Calculated properties

K<sub>2</sub>AgBi [Cmcm, orthorhombic], under uniaxial strain of +1.5% in the [100] direction, other dimensions fixed / GLLB-SC / average electron effective mass: 0.21 m₀
Ba<sub>2</sub>ZrPbO<sub>6</sub> [P4/mmm, tetragonal] / MACE-MPA-0 (machine-learned potential) / mean atomic volume: 15.9 Å3/atom
HfVN<sub>2</sub> [Imm2, orthorhombic] / DFT (PBEsol) / density: 10.52 g cm⁻³ / mean NN distance: 2.130 Å / a-axis length: 2.911 Å / b-axis lattice constant: 5.529 Å / unit cell dimension c: 5.049 Å / mean distance d<sub>avg</sub> of the 6 nearest atoms from the Hf site: 2.191 Å
TiSi<sub>2</sub>O<sub>6</sub> [C2, monoclinic], +2% equibiaxial strain in (100) / r2SCAN meta-GGA / mean atomic volume: 14.8 Å3/atom
Mn<sub>3</sub>RhN [Pm-3m, cubic], under an applied pressure of 6 GPa / r2SCAN meta-GGA (remark: without LO-TO splitting) / highest Γ-point phonon frequency: 611 cm⁻¹
ordered Ga<sub>0.5</sub>Al<sub>0.5</sub> [Pm-3m, cubic] / SevenNet-0 (machine-learned potential) / formation energy from the elements: 0.07 eV atom⁻¹
ε-cobalt monosilicide / DFT (PBE) / formation energy from the elements: -0.61 eV atom⁻¹ [measured: formation enthalpy -100.4 kJ/mol, or -0.5203 eV/atom (298 K)]
ordered GaP<sub>0.5</sub>As<sub>0.5</sub> [P3m1, trigonal] / DFT-LDA / elastic stiffness constant C<sub>33</sub>: 181.2 GPa / elastic stiffness constant C<sub>44</sub>: 40.50 GPa / ν (Hill average): 0.244 / empirically estimated Vickers hardness: 7.571 GPa / polycrystalline longitudinal elastic wave velocity v<sub>l</sub>: 5.511 km/s / v<sub>t</sub> (polycrystal): 3.209 km/s
S [P3221] / r²SCAN+D3(BJ) / density: 2.145 g cm⁻³ / mean NN distance: 2.062 Å / a-axis length: 4.428 Å / unit cell dimension c: 4.384 Å / mean distance d<sub>avg</sub> of the 2 nearest atoms from the S site: 2.062 Å [measured: S (Fddd): density 2.05 g/cm³ (298 K, average of listed range)]
HfTaSe4, sheet, -2% biaxial strain in its plane / PET-OMat-S (machine-learned potential) / energy difference ΔE with respect to the unstrained lattice: 8.416 meV atom⁻¹ / mean in-plane stress (σ<sub>xx</sub> + σ<sub>yy</sub>)/2 (negative in compression): -1.831 N/m
ordered Sc<sub>0.8</sub>Al<sub>0.2</sub>N [I4/mmm, tetragonal], under an applied pressure of 10 GPa / DFT (PBE) / relative volume change: -4.428 %
GeSi<sub>3</sub>C<sub>3</sub>Sn [P3m1, trigonal] / AM05 / density of states within about 0.2 eV of the Fermi energy: 0.145 states/eV per atom
ZrSi5N8 [R-3m] / DFT (PBEsol) / elastic-constant Debye temperature T<sub>D</sub>: 1007 K
ordered Sn<sub>0.25</sub>Si<sub>0.75</sub>C [Pm, monoclinic] / DFT (PBEsol) / mean atomic volume: 17.1 Å3/atom
LiHgCl3 [Pm-3m] / DFT (PBE) / density of states within about 0.2 eV of the Fermi energy: 0.076 states/eV per atom
Cd<sub>2</sub>Bi [P6<sub>3</sub>/mmc, hexagonal], under an applied pressure of 3 GPa / DFT (PBE) / calculated band gap: 0.00 eV